| crystal | space group | functional | remark | result |
|---|---|---|---|---|
| Sc4Hf | No. 65 | r²SCAN | metallic, and in good metals electrons carry most of the heat | K/μ 1.70; longitudinal sound velocity 4.76 km/s; speed of sound (transverse waves) 2.73 km/s; average speed of sound 3.04 km/s; TD 313 K; glass limit of κ_lat 0.68 W/(m K) |
| Ti3V2Mo3 | No. 71 | r²SCAN | - | volume per atom 15.3 Å³/atom |
| Fr2NaAlF6 | No. 166 | r²SCAN shifted to the HSE06 gap | - | direct absorption onset at α = 1 μm⁻¹ 8.55 eV; computed offset of the absorption onset above the band gap 0.15 eV; direct absorption onset at α = 10 μm⁻¹ 9.38 eV; optical absorption coefficient for vertical transitions at a wavelength of 589 nm 0.00 per μm; ideal PCE at 0.5 μm absorber thickness (direct transitions only) 0.0 % |
| Ba2GaTiTe5 | Cmc21 | r²SCAN+rVV10 | - | K/μ 1.85; longitudinal sound velocity 3.19 km/s; speed of sound (transverse waves) 1.79 km/s; average speed of sound 1.99 km/s; TD 184 K; glass limit of κ_lat 0.36 W/(m K) |